Simulation summary

| Formula | Case | Theory | Ce charge in Knizia's intrinsic atomic orbital scheme [e] | Intrinsic atomic orbital charge on the salicylate ligand [e] | Mean IAO fragment charge per aquo ligand [e] | IAO charge on the most positive H [e] | Ce spin population |
|---|---|---|---|---|---|---|---|
| [Ce(C7H4O3)(H2O)6]⁺(aq) | square antiprismatic, doublet, ligand bound by 1 carboxyl O and 1 phenolic O; ligand, in any protonation state: salicylate | ωB97M-V/SMD//B3LYP-D4 with no outer waters | 1.42 | -1.30 | 0.15 | 0.427 | 1.01 |